Calculated properties

Calculations on N replacing O in perovskite barium stannate (in the growth that favours it most) with r²SCAN with HSE06 band edges yield a formation energy for E<sub>F</sub> in the middle of the band gap of 2.84 eV.